Computed values

Crystal, Case, Theory, Remark, Minimum energy thermochemically required for the reaction at 0 K [eV]
electron-impact ion-pair formation from gas-phase InFI giving InF⁺ and I⁻, -, B2GP-PLYP-D3(BJ)//ωB97X-D3(BJ), not checked against measurements, 7.88
the gas-phase dissociative electron attachment e⁻ + GeCl3(NEt2) → GeCl3 + NEt2⁻, -, PBE0-D3(BJ)//ωB97X-D3(BJ), not checked against measurements, 2.30
EI fragmentation of gaseous In(OH) to In⁺ (In(OH) + e⁻ → In⁺ + OH + 2e⁻), -, B2GP-PLYP-D3(BJ)//ωB97X-D3(BJ), not checked against measurements, 9.77
gas-phase dissociative electron attachment e⁻ + Sn(allyl)Me3 → Sn(allyl)Me2 + CH3⁻, -, r²SCAN-D4//ωB97X-D3(BJ), not checked against measurements, 2.75
gas-phase DI channel e⁻ + TaF3(OH) → 2e⁻ + TaF2(OH)⁺ + F, -, r²SCAN-D4//ωB97X-D3(BJ), not checked against measurements, 13.31
gas-phase dissociative electron attachment e⁻ + IrMe(CO)2 → Ir(CO)2⁻ + CH3, -, PBE0-D3(BJ)//ωB97X-D3(BJ), not checked against measurements, 0.35
gas-phase dissociative ionization e⁻ + Mg(NMe2)(OH) → Mg(NMe2)⁺ + OH + 2 e⁻, -, CCSD(T)//ωB97X-D3(BJ), not checked against measurements; a ground state's spin is unsure, 11.74
gas-phase dissociative electron attachment e⁻ + ZnCl2(OMe2) → ZnCl(OMe2) + Cl⁻, -, PBE0-D3(BJ)//ωB97X-D3(BJ), not checked against measurements, 1.05
formation of the CO⁺/InBr3⁻ ion pair in electron collisions with free InBr3(CO) molecules, -, r²SCAN-D4//ωB97X-D3(BJ), not checked against measurements, 11.62
gas-phase dissociative electron attachment e⁻ + GeHMeCl2 → GeHCl2 + CH3⁻, -, PBE0-D3(BJ)//ωB97X-D3(BJ), not checked against measurements, 3.36
the gas-phase dissociative electron attachment e⁻ + ZnEt2(OH2) → ZnEt(OH2) + C2H5⁻, -, PBE0-D3(BJ)//ωB97X-D3(BJ), not checked against measurements, 3.14
gas-phase dissociative ionization e⁻ + MoO2(OEt) → MoO(OEt) + O⁺ + 2 e⁻, -, CCSD(T)//ωB97X-D3(BJ), not checked against measurements; a large triples correction, 19.94
the gas-phase dissociative ionization e⁻ + PCl2(NEtMe) → PCl2 + NEtMe⁺ (rearranged) + 2 e⁻, -, r²SCAN-D4//ωB97X-D3(BJ), not checked against measurements, 8.14
EI fragmentation of gaseous Ag(PF3) to Ag⁺ (Ag(PF3) + e⁻ → Ag⁺ + PF3 + 2e⁻), -, PBE0-D3(BJ)//ωB97X-D3(BJ), not checked against measurements, 7.76
gas-phase dissociative electron attachment e⁻ + W(tBu)Cl5 → W(tBu)Cl4⁻ + Cl, -, r²SCAN-D4//ωB97X-D3(BJ), not checked against measurements, -0.57
loss of Cl⁻ from SnF2Cl on gas-phase electron attachment to leave neutral SnF2, -, PBE0-D3(BJ)//ωB97X-D3(BJ), not checked against measurements, -1.87
gas-phase dissociative ionization e⁻ + InMe3(thf) → InMe2(thf) + CH3⁺ + 2 e⁻, thf: tetrahydrofuran, PBE0-D3(BJ)//ωB97X-D3(BJ), not checked against measurements, 12.72
gas-phase dissociative ionization e⁻ + Se(iPr)Cl → Se(iPr) + Cl⁺ + 2 e⁻, -, ωB97M-V//ωB97X-D3(BJ), not checked against measurements, 15.70
the gas-phase dissociative ionization e⁻ + FeF2(CO)4 → FeF2(CO)3 + CO⁺ + 2 e⁻, -, B2GP-PLYP-D3(BJ)//ωB97X-D3(BJ), not checked against measurements; a ground state's spin is unsure, 14.07
gas-phase ion-pair formation e⁻ + CoCp(CO) → CoCp⁻ + CO⁺ + e⁻, -, CCSD(T)//ωB97X-D3(BJ), not checked against measurements; some of this molecule's thresholds have a large triples correction; a structure keeps a stray imaginary mode, 15.24
electron-impact ion-pair formation from gas-phase MoF3 giving MoF2⁺ and F⁻, -, B2GP-PLYP-D3(BJ)//ωB97X-D3(BJ), not checked against measurements, 10.82
gas-phase dissociative electron attachment e⁻ + NbMe5 → NbMe4 + CH3⁻, -, ωB97M-V//ωB97X-D3(BJ), not checked against measurements, 1.80
the gas-phase dissociative electron attachment e⁻ + Al(nPr)Cl2 → Al(nPr)Cl + Cl⁻, -, r²SCAN-D4//ωB97X-D3(BJ), not checked against measurements, 1.44
electron-impact ion-pair formation from gas-phase MoClBr3 giving MoClBr2⁺ and Br⁻, -, CCSD(T)//ωB97X-D3(BJ), not checked against measurements; some of this molecule's thresholds have a large triples correction, 8.27